crystal & symmetry & method & result \\
\hline
KMo$_2$O$_8$Y & #164 & r²SCAN & m$_e$* (∥ ab) 1.3 m0; m$_e$* along c 11 m0 \\
Chevrel phase CeMo$_6$S$_8$ & - & r²SCAN & 5d orbital population per Ce atom (occupied states) 1.7; 4f orbital population per Ce atom (occupied states) 1.2; occupied Ce 4f band centre relative to E$_F$ -0.48 eV; 4d orbital population per Mo atom (occupied states) 5.2; occupied Mo 4d band centre relative to E$_F$ -2.63 eV; 3p orbital population per S atom (occupied states) 4.5 \\
ordered TlBr$_{0.4}$Cl$_{0.6}$ & #12 & r2SCAN+rVV10 & average volume per atom 33.3 Å³/atom \\
AlIr$_2$Li$_2$Mg$_3$ & #115 & r²SCAN & Ir 5d PDOS at E$_F$ (states/eV/Ir atom) 0.35; Al 3p PDOS at E$_F$ (states/eV/Al atom) 0.45 \\
AsMo$_2$S$_2$ & #11 & r²SCAN & ρλ along the worst axis 100 ×10⁻¹⁶ Ω m² \\
ordered LiAlTe$_{1.5}$Se$_{0.5}$ & #5 & r2SCAN+rVV10 & m$_e$* at 2° from the (100) plane normal 0.44 m0; electron effective mass perpendicular to that direction 0.36 m0 \\
GeLaZn$_3$ & #63 & r²SCAN & 4s orbital population per Ge atom (occupied states) 1.6; occupied Ge 4s band centre relative to E$_F$ -8.87 eV; 4p orbital population per Ge atom (occupied states) 3.6; occupied Ge 4p band centre relative to E$_F$ -2.96 eV \\
ordered Cs$_{0.5}$Rb$_{0.5}$VO$_3$ & #15 & r2SCAN + spin-orbit coupling & spin splitting ΔE$_{VB}$ 0.00 meV; spin-splitting parameter α of the valence band 0.00 eV Å; magnitude of the conduction-band spin splitting 0.00 meV; conduction band spin splitting parameter α$_c$ 0.00 eV Å \\